gaseous TiBr4; ωB97X-D3(BJ); dipole moment 0.00 D
(31-40) 180° domain wall in wurtzite ZnO, IDB* domain wall, kink-to-kink distance 3½ cells, elementary step carried by the kinks already present; HSE06 on r2SCAN+rVV10 geometries (remark: not checked against measurements); wall energy 159.8 mJ/m²; barrier for the whole wall to move one step 63.9 mJ/m²
amorphous In-Zn mixed oxide with a molar In-to-Zn ratio of 1:3, In atom (bonded to 6 O; 3.61 Å from the defect) at an O vacancy holding one H (charge -1; as H on metal; the missing O was bonded to 1 In and 3 Zn; nearest metals Zn at 1.5 Å, Zn at 1.7 Å, Zn at 1.8 Å, Zn at 2.6 Å and Zn at 2.9 Å); r2SCAN (remark: not checked against measurements; a learned potential made the glass; metals trap two of the electrons, and in HSE06 such forms are almost never as stable as charge +1; without the cell's charged background, about 0.2 eV higher per unit of positive charge; with the core hole its sign may differ); initial-state In 1s binding-energy shift (relative to its element's mean in the defect-free film) -0.38 eV; initial-state In 1s binding-energy shift (relative to the same atom without the defect) -0.03 eV
a-SiO2 (4.1 OH/nm²), reaction O-H* + MoO2Cl2 → O-MoO2Cl* + HCl at a full inhibitor layer of hexamethyldisilazane (bound by SiMe3(NHSiMe3) + H* → SiC3H9* + SiC3H11N; 2.8 per nm²), 1.45 nm² surface unit cell, gas-phase pressure of 10 Pa; transition-state theory on ωB97M-V//r2SCAN+rVV10 (remark: not checked against measurements; one patch of a glass that a learned potential made; the slab has a lower form; with estimated vibrations); log10 of the net rate per site in s⁻¹, ignoring competing reactions (250 °C) -7.4; log10 of the net rate per site in s⁻¹, ignoring competing reactions (400 °C) -6.1; log10 of the net rate per site in s⁻¹, ignoring competing reactions (550 °C) -5.1
BHN(C(CH3)(NCH(CH3)2))(CH(CH3)2) adsorbed on Cu(111); rev-vdW-DF2 (remark: this method missed its lab check); formation energy (against BH3(g), NH3(g), CH4(g) and H2(g)) 4.68 eV
reaction Ta(N(CH3)2)(NH2)* → Ta(HN(CH3)2)(NH)* on N-terminated ε-TaN(10-11); harmonic transition-state theory on rev-vdW-DF2 (remark: this method missed its lab check on barriers); log10 of the forward rate constant in s⁻¹ (200 °C) -2.2; log10 of the forward rate constant in s⁻¹ (300 °C) 0.6; log10 of the forward rate constant in s⁻¹ (400 °C) 2.6; log10 of the backward rate constant in s⁻¹ (300 °C) 2.9
the reaction CoCp2* + H* → Co(Cp)* + CpH* on Al/Co-terminated CoAl(110); r2SCAN+rVV10//rev-vdW-DF2 (remark: the same calculation in rev-vdW-DF2 missed its lab check; the program warned about an electronic state; the energy of spin polarization is rev-vdW-DF2's; may be too high, as its change with spin is borrowed; the path may rise further; a lower path, on which other bonds change too, may exist; only an estimate, as no saddle converged; the slab's lower magnetic state isn't used); activation barrier from the separately adsorbed reactants 1.75 eV
gas-phase dissociative electron attachment e⁻ + SiF2(OiPr) → SiF2⁻ + OiPr; CCSD(T)//ωB97X-D3(BJ) (remark: not checked against measurements); thermochemical threshold energy at 0 K 2.72 eV
Ti(N(CH3)2)3* dissociation to Ti(N(CH3)2)2* + N(CH3)2* on the Al termination of Al3Ti(110); harmonic transition-state theory on optB88-vdW//rev-vdW-DF2 (remark: the same calculation in rev-vdW-DF2 missed its lab check on barriers; the program warned about an electronic state); log10 of the forward rate constant in s⁻¹ (200 °C) 1.7; log10 of the forward rate constant in s⁻¹ (300 °C) 3.5; log10 of the forward rate constant in s⁻¹ (400 °C) 4.8; log10 of the backward rate constant in s⁻¹ (300 °C, per site at unit coverages) 1.9
isolated neutral Mg–P atom pair, CM-frame energies, classical scattering off the repulsive wall of the lowest electronic state found; scalar-relativistic r2SCAN (remark: not checked against measurements); momentum-transfer cross section (at 100 eV) 2.60 Å²; momentum-transfer cross section (at 300 eV) 1.40 Å²; momentum-transfer cross section (at 1000 eV) 0.637 Å²; momentum-transfer cross section (at 3000 eV) 0.250 Å²
polar o-phase (Pca21) HfO2 (101) film with 8 layers of metal ions and vacuum on both sides, polar axis along c, 1×2 cell, OH⁻ added to the positive face and H⁺ to the negative face, 1 of each per 73 Å² cell; r2SCAN+rVV10 (remark: not checked against measurements); effective coordination number in cation layer 7 (counted from the polarization's positive face) 6.3; effective coordination number in cation layer 8 (counted from the polarization's positive face) 5.0
Si-I, Ir_i center, total magnetic moment 0 μB for q = +1 and 1 μB for q = 0; HSE06 (remark: the spin is unsure); mass-weighted displacement ΔQ between the charge states (+1/0) 2.13 amu^½ Å; largest displacement of an atom between the charge states (+1/0) 0.12 Å
amorphous InGaZnO4 (cooled at 3 K/ps), O atom (neighbours Ga at 1.95 Å (which has 5 O), Zn at 2.04 Å (4 O), In at 2.25 Å (5 O), In at 2.42 Å (6 O); 2.68 Å from the defect) at an O vacancy (charge +1; the missing O was bonded to 3 In and 1 Zn; nearest metals In at 2.1 Å, Zn at 2.2 Å, In at 2.6 Å, In at 3.1 Å and In at 3.3 Å); r2SCAN (remark: not checked against measurements; a learned potential made the glass; it may ionize in a larger cell; this form is never the stable one in HSE06); isotropic ¹⁷O hyperfine coupling -88.0 MHz; principal ¹⁷O hyperfine value (smallest in size) -82.0 MHz; principal ¹⁷O hyperfine value (middle in size) -83.0 MHz; principal ¹⁷O hyperfine value (largest in size) -99.0 MHz
the gas-phase reaction CH3CH(CH3)NCHCHNC(CH2)CH3 → CH3C(CH2)NCHCHNC(CH3)CH3 + H; PBE0-D3(BJ) (remark: not checked against measurements); reaction enthalpy at 298 K 294.6 kJ/mol; reaction entropy at 298 K and 1 bar 115 J/(mol K)
thermal ALD of Rh on Rh(211) from [RhCl(PF3)2]2, then SiH4, doses: 10 Pa for 2 s then 100 Pa for 10 s, with 5 s purges; a mean-field microkinetic model on rev-vdW-DF2 (worse than guessing on published processes) (remark: this model missed its lab check; every site acts as a step edge in the model; some by-products' volatility is assumed; saturation is unsure, as dense layers rebuild the surface; unlimited, CVD-like growth from an endless supply of gas, with solid Rh2Si favoured); net Rh growth per cycle (200 °C) 43 atoms/nm²
α-GeTe (space group R3m), interstitial Ru; r2SCAN+rVV10 with HSE06 band edges (remark: a lower state may be missing; a charge may not be stable; this method missed its lab check on levels); zero phonon line (hole capture at charge -1) 0.39 eV; relaxation energy (hole capture at charge -1) 0.14 eV; mean phonon energy (hole capture at charge -1) 12 meV; lower bound on the Huang Rhys factor (hole capture at charge -1) 11.4; classical barrier to nonradiative capture (hole capture at charge -1) 0.12 eV; emission width at 300 K (hole capture at charge -1) 0.20 eV